DFT results

compound & symmetry & case & theory & spin-up minus spin-down p occupation in the atom's PAW sphere [electrons] \\
\hline
Ga1 In1 O4 Zn1 & P2/m, No. 10 & $\mathrm{Sn_{Ga}}$-$\mathrm{F_{i}}$ complex, Ga and Zn ordered in rows, charge +1, spin 1/2, about Cs symmetry, nucleus: O with 1 Ga at 1.90 Å and 2 Zn at 1.99 Å, 2.22 Å from the atom with the most spin & HSE06 & 0.377 \\